Computed values

r2SCAN predicts that (111) cleavage with Si replacing Ir atoms at the fracture plane in iridium (space group Fm-3m) (silicon sheet concentration 3.91/nm², equivalent to 1 in every 4 primitive planar cells, neutral supercell, split at an interlayer distance of 2.22 Å) (remark: this method missed its lab check) has a change in relaxed work of separation per Si atom (bulk-to-surface segregation energy, negative if embrittling) of -0.66 eV and a relative change in relaxed work of separation with respect to the pure crystal of -8.1 %. RPBE on rescaled r2SCAN geometries predicts that cleavage through a sheet of Si on Ti sites in the (100) plane of TiN (space group Fm-3m) (2.79 Si per nm² or 1 per 4 primitive cells of the plane, neutral cell, cut between atomic planes 2.12 Å apart, with Ti and N outermost on both sides) (remark: not checked against measurements) has a change in relaxed work of separation per Si atom (bulk-to-surface segregation energy, negative if embrittling) of 0.13 eV, a relative change in relaxed work of separation with respect to the pure crystal of 2.7 % and a relaxed work of separation W$_{sep}$ (both surfaces combined) of 2.10 J/m2.